The Sr 3d core level of SrCu2Sb2 (space group P4/nmm) (reference: strontium, in space group 225) was studied in DFT (r2SCAN), where its binding energy from the Fermi level equals 133.62 eV, its binding energy shift equals -0.58 eV, its initial state part of the shift equals -0.94 eV and its screening part of the shift equals 0.36 eV.